Computed values

Crystal & Space group & Method & Remark & Top optical phonon [cm⁻¹] \\
\hline
K2TeO3 & P-3 & r2SCAN & without LO-TO splitting & 765 \\
potassium silver vanadium sulfide K$_2$AgVS$_4$ & Fddd, #70 & r2SCAN+rVV10 & has imaginary modes; without LO-TO splitting & 484 \\
Li$_3$Ni$_2$SbO$_6$ & C2/m, #12 & r2SCAN+U & without LO-TO splitting & 637 \\
Ag2CdSiTe2Se2 & Fmm2 & r2SCAN+rVV10 & without LO-TO splitting & 380 \\